Simulation summary

polar orthorhombic (Pca21) HfO2 with Si on 3.12% of the cation sites and uncompensated vacancies on 3.12% of the O sites (stress-free, one quasi-random Hf31SiO62 cell, single domain, axis 1 the long one and 3 along the polarization as counted from fluorite) was studied in GGA-PBEsol (remark: not checked against measurements), where its piezoelectric strain constant d33 equals -3.1 pm/V, its piezoelectric strain constant d31 equals -2.2 pm/V, its piezoelectric strain constant d32 equals -1.3 pm/V, its piezoelectric strain constant d15 equals -2.2 pm/V, its piezoelectric strain constant d24 equals 8.8 pm/V and its d33,f (clamped film, along c) equals -4.29 pm/V.
Ca and Nb co-doped wurtzite GaN (16.7% and 8.33% of cation sites, respectively) (cell and ions relaxed to zero stress, one Ga36Ca8Nb4N48 SQS cell, single ferroelectric domain) was studied in LDA (remark: the same calculation in r2SCAN+rVV10 missed its lab check), where its piezoelectric strain constant d33 equals 7.7 pm/V, its piezoelectric strain constant d31 equals -3.4 pm/V, its piezoelectric strain constant d15 equals -5.1 pm/V and its d33,f (clamped film, along c) equals 4.75 pm/V.
wurtzite Ga0.75Sc0.25N with B on 8.33% of the cation sites (stress-free, one quasi-random Ga32Sc12B4N48 cell, single domain) was studied in r2SCAN+rVV10 (remark: this method missed its lab check), where its piezoelectric strain constant d33 equals 8.9 pm/V, its piezoelectric strain constant d31 equals -3.6 pm/V, its piezoelectric strain constant d15 equals -3.4 pm/V and its d33,f (clamped film, along c) equals 5.84 pm/V.
Within HSE, wurtzite Zn0.67Mg0.33O with Se on 8.33% of the anion sites (stress-free, one quasi-random Zn32Mg16O44Se4 cell, single domain) (remark: the same calculation in r2SCAN+rVV10 missed its lab check) is found to have a piezoelectric strain constant d33 of 11.7 pm/V, a piezoelectric strain constant d31 of -5.3 pm/V, a piezoelectric strain constant d15 of -9.3 pm/V and a d33,f (clamped film, along c) of 6.59 pm/V.
Within r2SCAN+rVV10, scandium-doped wurtzite AlN (45.8% of cation sites) (cell and ions relaxed to zero stress, one Al26Sc22N48 SQS cell, single ferroelectric domain) (remark: uncertain, as one strain is very soft; functionals disagree widely) is found to have a piezoelectric strain constant d33 of 73.4 pm/V.
wurtzite GaN:Sc with 25% cation substitution and Sc columns running along the c axis (no external stress, supercell composition Ga36Sc12N48, one polar domain) was studied in r²SCAN (remark: the same calculation in r2SCAN+rVV10 missed its lab check), where its piezoelectric strain constant d33 equals 6.9 pm/V, its piezoelectric strain constant d31 equals -2.9 pm/V, its piezoelectric strain constant d15 equals -3.2 pm/V and its d33,f (clamped film, along c) equals 4.64 pm/V.
wurtzite GaN with Si on 18.8% of the cation sites and compensating vacancies on 6.25% of the cation sites (stress-free, one quasi-random Ga36Si9N48 cell, single domain) was studied in HSE (remark: the same calculation in r2SCAN+rVV10 missed its lab check), where its piezoelectric strain constant d33 equals 2.8 pm/V, its piezoelectric strain constant d31 equals -1.4 pm/V, its piezoelectric strain constant d15 equals -2.9 pm/V and its d33,f (clamped film, along c) equals 2.12 pm/V.
Within r2SCAN+rVV10, wurtzite AlN with Zn on 16.7% of the cation sites and Ti on 16.7% of the cation sites (stress-free, one quasi-random Al32Zn8Ti8N48 cell, single domain) (remark: this method missed its lab check) is found to have a piezoelectric strain constant d33 of 8.0 pm/V, a piezoelectric strain constant d31 of -3.1 pm/V, a piezoelectric strain constant d15 of -2.4 pm/V and a d33,f (clamped film, along c) of 5.42 pm/V.
polar Pca2₁ Hf0.5Zr0.5O2 containing Al on 12.5% of cation sites together with compensating O-site vacancies on 3.12% of O sites (fully relaxed, one Hf14Zr14Al4O62 special quasirandom structure (SQS), single-domain, x_1 along the long axis and x_3 along P, with P referenced to fluorite) was studied in r2SCAN+rVV10 (remark: not checked against measurements; the polar phase is strongly distorted; a more distorted form of the stress-free polar phase is lower; uncertain, as one strain is very soft; linear only in small strains), where its piezoelectric strain constant d33 equals -8.7 pm/V, its piezoelectric strain constant d31 equals -0.5 pm/V, its piezoelectric strain constant d32 equals -0.7 pm/V, its piezoelectric strain constant d15 equals -2.9 pm/V and its piezoelectric strain constant d24 equals 9.1 pm/V.
w-Al0.67Sc0.33N:(Zn,O) with Zn substituting 8.33% of cations and O substituting 8.33% of anions (cell and ions relaxed to zero stress, one Al28Sc16Zn4N44O4 SQS cell, single ferroelectric domain) was studied in LDA (remark: the same calculation in r2SCAN+rVV10 missed its lab check), where its piezoelectric strain constant d33 equals 41.1 pm/V, its piezoelectric strain constant d31 equals -13.9 pm/V, its piezoelectric strain constant d15 equals -2.3 pm/V and its d33,f (clamped film, along c) equals 19.11 pm/V.
Within r2SCAN+rVV10, Zn and Ti co-doped wurtzite GaN (25% and 25% of cation sites, respectively) (cell and ions relaxed to zero stress, one Ga24Zn12Ti12N48 SQS cell, single ferroelectric domain) (remark: this method missed its lab check) is found to have a piezoelectric strain constant d33 of 5.6 pm/V, a piezoelectric strain constant d31 of -2.5 pm/V, a piezoelectric strain constant d15 of -2.8 pm/V and a d33,f (clamped film, along c) of 3.59 pm/V.
Mg and Ta co-doped wurtzite AlN (8.33% and 4.17% of cation sites, respectively) (cell and ions relaxed to zero stress, one Al42Mg4Ta2N48 SQS cell, single ferroelectric domain) was studied in r²SCAN (remark: the same calculation in r2SCAN+rVV10 missed its lab check), where its piezoelectric strain constant d33 equals 6.8 pm/V, its piezoelectric strain constant d31 equals -2.6 pm/V, its piezoelectric strain constant d15 equals -2.5 pm/V and its d33,f (clamped film, along c) equals 5.05 pm/V.
Be and Si co-doped wurtzite GaN (8.33% and 8.33% of cation sites, respectively) (cell and ions relaxed to zero stress, one Ga40Be4Si4N48 SQS cell, single ferroelectric domain) was studied in LDA (remark: the same calculation in r2SCAN+rVV10 missed its lab check), where its piezoelectric strain constant d33 equals 2.4 pm/V, its piezoelectric strain constant d31 equals -1.3 pm/V, its piezoelectric strain constant d15 equals -2.8 pm/V and its d33,f (clamped film, along c) equals 1.73 pm/V.
polar orthorhombic (Pca21) ZrO2 with Co on 9.38% of the cation sites and compensating vacancies on 4.69% of the O sites (stress-free, one quasi-random Zr29Co3O61 cell, single domain, axis 1 the long one and 3 along the polarization as counted from fluorite) was studied in HSE (remark: not checked against measurements), where its piezoelectric strain constant d33 equals -0.4 pm/V, its piezoelectric strain constant d31 equals -1.4 pm/V, its piezoelectric strain constant d32 equals -2.3 pm/V, its piezoelectric strain constant d15 equals -1.7 pm/V, its piezoelectric strain constant d24 equals 8.3 pm/V and its d33,f (clamped film, along c) equals -1.68 pm/V.
polar orthorhombic (Pca21) HfO2 (stress-free, single domain, axis 1 the long one and 3 along the polarization as counted from fluorite) was studied in r2SCAN+rVV10 (remark: not checked against measurements), where its piezoelectric strain constant d33 equals -2.1 pm/V, its piezoelectric strain constant d31 equals -2.4 pm/V, its piezoelectric strain constant d32 equals -1.8 pm/V, its piezoelectric strain constant d15 equals -2.3 pm/V, its piezoelectric strain constant d24 equals 6.4 pm/V and its d33,f (clamped film, along c) equals -3.42 pm/V.
Within r²SCAN, Al0.67Sc0.33N:As (wurtzite, 4.17% of anion sites substituted) (cell and ions relaxed to zero stress, one Al32Sc16N46As2 SQS cell, single ferroelectric domain) (remark: the same calculation in r2SCAN+rVV10 missed its lab check) is found to have a piezoelectric strain constant d33 of 12.5 pm/V, a piezoelectric strain constant d31 of -4.6 pm/V, a piezoelectric strain constant d15 of -2.6 pm/V and a d33,f (clamped film, along c) of 8.08 pm/V.
Within HSE, Hf0.5Zr0.5O2 (polar orthorhombic, Pca2_1) co-doped with Y on 3.12% and Ga on 3.12% of cation sites, with charge-compensating vacancies on 1.56% of the O sublattice (fully relaxed, one Hf15Zr15YGaO63 special quasirandom structure (SQS), single-domain, x_1 along the long axis and x_3 along P, with P referenced to fluorite) (remark: not checked against measurements) is found to have a piezoelectric strain constant d33 of -1.2 pm/V, a piezoelectric strain constant d31 of -3.9 pm/V, a piezoelectric strain constant d32 of -1.8 pm/V, a piezoelectric strain constant d15 of -3.3 pm/V, a piezoelectric strain constant d24 of 7.7 pm/V and a d33,f (clamped film, along c) of -2.74 pm/V.
Within r2SCAN+rVV10, Pca21-phase ZrO2 with germanium on 3.12% of its cation sites and charge-uncompensated vacancies on 3.12% of its O sites (fully relaxed, one Zr31GeO62 special quasirandom structure (SQS), single-domain, x_1 along the long axis and x_3 along P, with P referenced to fluorite) (remark: not checked against measurements) is found to have a piezoelectric strain constant d33 of -2.8 pm/V, a piezoelectric strain constant d31 of -2.2 pm/V, a piezoelectric strain constant d32 of -4.0 pm/V, a piezoelectric strain constant d15 of -2.8 pm/V, a piezoelectric strain constant d24 of 8.6 pm/V and a d33,f (clamped film, along c) of -4.86 pm/V.
Zn and Si co-doped wurtzite Al0.75Sc0.25N (8.33% and 8.33% of cation sites, respectively) (cell and ions relaxed to zero stress, one Al28Sc12Si4Zn4N48 SQS cell, single ferroelectric domain) was studied in r²SCAN (remark: the same calculation in r2SCAN+rVV10 missed its lab check), where its piezoelectric strain constant d33 equals 12.5 pm/V, its piezoelectric strain constant d31 equals -4.7 pm/V, its piezoelectric strain constant d15 equals -2.9 pm/V and its d33,f (clamped film, along c) equals 7.98 pm/V.
Within HSE, cation-codoped polar orthorhombic HfO2 containing La (12.5% of cation sites) and W (6.25% of cation sites) (fully relaxed, one Hf26La4W2O64 special quasirandom structure (SQS), single-domain, x_1 along the long axis and x_3 along P, with P referenced to fluorite) (remark: not checked against measurements) is found to have a piezoelectric strain constant d33 of -6.1 pm/V, a piezoelectric strain constant d31 of -18.2 pm/V, a piezoelectric strain constant d32 of 4.0 pm/V, a piezoelectric strain constant d15 of -10.9 pm/V, a piezoelectric strain constant d24 of -2.0 pm/V and a d33,f (clamped film, along c) of -6.83 pm/V.
cation-codoped polar orthorhombic ZrO2 containing Sc (3.12% of cation sites) and Ta (3.12% of cation sites) (fully relaxed, one Zr30ScTaO64 special quasirandom structure (SQS), single-domain, x_1 along the long axis and x_3 along P, with P referenced to fluorite) was studied in HSE (remark: not checked against measurements), where its piezoelectric strain constant d33 equals -1.6 pm/V, its piezoelectric strain constant d31 equals -4.8 pm/V, its piezoelectric strain constant d32 equals -2.4 pm/V, its piezoelectric strain constant d15 equals -4.3 pm/V, its piezoelectric strain constant d24 equals 7.2 pm/V and its d33,f (clamped film, along c) equals -3.60 pm/V.
wurtzite GaN with Zn on 6.25% of the cation sites and W on 2.08% of the cation sites (stress-free, one quasi-random Ga44Zn3WN48 cell, single domain) was studied in r²SCAN (remark: the same calculation in r2SCAN+rVV10 missed its lab check), where its piezoelectric strain constant d33 equals 2.6 pm/V, its piezoelectric strain constant d31 equals -1.4 pm/V, its piezoelectric strain constant d15 equals -2.8 pm/V and its d33,f (clamped film, along c) equals 1.88 pm/V.
cation-codoped polar orthorhombic ZrO2 containing Gd (3.12% of cation sites) and Nb (3.12% of cation sites) (fully relaxed, one Zr30GdNbO64 special quasirandom structure (SQS), single-domain, x_1 along the long axis and x_3 along P, with P referenced to fluorite) was studied in LDA (remark: not checked against measurements), where its piezoelectric strain constant d33 equals -3.7 pm/V, its piezoelectric strain constant d31 equals -1.0 pm/V, its piezoelectric strain constant d32 equals -2.8 pm/V, its piezoelectric strain constant d15 equals -2.1 pm/V, its piezoelectric strain constant d24 equals 9.5 pm/V and its d33,f (clamped film, along c) equals -5.04 pm/V.
Sr and Zr co-doped wurtzite GaN (4.17% and 4.17% of cation sites, respectively) (cell and ions relaxed to zero stress, one Ga44Sr2Zr2N48 SQS cell, single ferroelectric domain) was studied in HSE (remark: the same calculation in r2SCAN+rVV10 missed its lab check), where its piezoelectric strain constant d33 equals 4.0 pm/V, its piezoelectric strain constant d31 equals -1.8 pm/V, its piezoelectric strain constant d15 equals -3.4 pm/V and its d33,f (clamped film, along c) equals 2.85 pm/V.
wurtzite-type Al0.67Sc0.33N containing O at 12.5% of anion sites and charge-balancing cation vacancies at 4.17% of cation sites (cell and ions relaxed to zero stress, one Al30Sc16N42O6 SQS cell, single ferroelectric domain) was studied in HSE (remark: the same calculation in r2SCAN+rVV10 missed its lab check), where its piezoelectric strain constant d33 equals 22.6 pm/V, its piezoelectric strain constant d31 equals -7.8 pm/V, its piezoelectric strain constant d15 equals -2.1 pm/V and its d33,f (clamped film, along c) equals 12.93 pm/V.
Within r²SCAN, polar Pca2₁ ZrO2 containing Bi on 18.8% of cation sites together with compensating O-site vacancies on 4.69% of O sites (fully relaxed, one Zr26Bi6O61 special quasirandom structure (SQS), single-domain, x_1 along the long axis and x_3 along P, with P referenced to fluorite) (remark: not checked against measurements; a more distorted form of the stress-free polar phase is lower; uncertain, as one strain is very soft) is found to have a piezoelectric strain constant d33 of 1.9 pm/V, a piezoelectric strain constant d31 of -5.3 pm/V, a piezoelectric strain constant d32 of -9.0 pm/V, a piezoelectric strain constant d15 of -10.9 pm/V and a piezoelectric strain constant d24 of 5.0 pm/V.
polar Pca2₁ Hf0.5Zr0.5O2 containing Fe on 6.25% of cation sites together with compensating O-site vacancies on 1.56% of O sites (fully relaxed, one Hf15Zr15Fe2O63 special quasirandom structure (SQS), single-domain, x_1 along the long axis and x_3 along P, with P referenced to fluorite) was studied in HSE (remark: not checked against measurements), where its piezoelectric strain constant d33 equals -1.8 pm/V, its piezoelectric strain constant d31 equals -6.2 pm/V, its piezoelectric strain constant d32 equals -2.1 pm/V, its piezoelectric strain constant d15 equals -5.0 pm/V, its piezoelectric strain constant d24 equals 6.9 pm/V and its d33,f (clamped film, along c) equals -3.80 pm/V.
cadmium-doped wurtzite ZnO (8.33% of cation sites) (cell and ions relaxed to zero stress, one Zn44Cd4O48 SQS cell, single ferroelectric domain) was studied in r²SCAN (remark: the same calculation in r2SCAN+rVV10 missed its lab check), where its piezoelectric strain constant d33 equals 13.3 pm/V, its piezoelectric strain constant d31 equals -6.5 pm/V, its piezoelectric strain constant d15 equals -14.1 pm/V and its d33,f (clamped film, along c) equals 6.28 pm/V.
Within r²SCAN, lanthanum-doped wurtzite Ga0.75Sc0.25N (8.33% of cation sites) (cell and ions relaxed to zero stress, one Ga32Sc12La4N48 SQS cell, single ferroelectric domain) (remark: the same calculation in r2SCAN+rVV10 missed its lab check) is found to have a piezoelectric strain constant d33 of 12.6 pm/V, a piezoelectric strain constant d31 of -4.9 pm/V, a piezoelectric strain constant d15 of -5.4 pm/V and a d33,f (clamped film, along c) of 7.84 pm/V.
Within HSE, cation-codoped polar orthorhombic Hf0.5Zr0.5O2 containing Gd (12.5% of cation sites) and Ta (12.5% of cation sites) (fully relaxed, one Hf12Zr12Gd4Ta4O64 special quasirandom structure (SQS), single-domain, x_1 along the long axis and x_3 along P, with P referenced to fluorite) (remark: not checked against measurements) is found to have a piezoelectric strain constant d33 of -2.6 pm/V, a piezoelectric strain constant d31 of -8.9 pm/V, a piezoelectric strain constant d32 of -1.7 pm/V, a piezoelectric strain constant d15 of -6.3 pm/V, a piezoelectric strain constant d24 of 7.2 pm/V and a d33,f (clamped film, along c) of -4.91 pm/V.
cation-codoped polar orthorhombic ZrO2 containing Sr (3.12% of cation sites) and W (3.12% of cation sites) (fully relaxed, one Zr30SrWO64 special quasirandom structure (SQS), single-domain, x_1 along the long axis and x_3 along P, with P referenced to fluorite) was studied in GGA-PBEsol (remark: not checked against measurements), where its piezoelectric strain constant d33 equals -2.8 pm/V, its piezoelectric strain constant d31 equals -4.4 pm/V, its piezoelectric strain constant d32 equals -2.6 pm/V, its piezoelectric strain constant d15 equals -3.7 pm/V, its piezoelectric strain constant d24 equals 10.5 pm/V and its d33,f (clamped film, along c) equals -5.00 pm/V.
Mg and W co-doped wurtzite AlN (12.5% and 4.17% of cation sites, respectively) (cell and ions relaxed to zero stress, one Al40Mg6W2N48 SQS cell, single ferroelectric domain) was studied in LDA (remark: the same calculation in r2SCAN+rVV10 missed its lab check), where its piezoelectric strain constant d33 equals 10.7 pm/V, its piezoelectric strain constant d31 equals -3.9 pm/V, its piezoelectric strain constant d15 equals -3.1 pm/V and its d33,f (clamped film, along c) equals 7.45 pm/V.